V6Ga2N (I4/mmm)
functional: r²SCAN
G: 81.6 GPa
elastic modulus (E): 212 GPa
lateral contraction ratio ν: 0.30
density ρ: 6.66 g/cm^3
bulk modulus of elasticity: 176 GPa
elastic anisotropy index Aᵁ: 1.7

VSbO2F6 (P-1)
functional: r²SCAN+rVV10
G: 14.7 GPa
elastic modulus (E): 34.1 GPa
lateral contraction ratio ν: 0.16
density ρ: 4.13 g/cm^3
bulk modulus of elasticity: 15.9 GPa
elastic anisotropy index Aᵁ: 1.0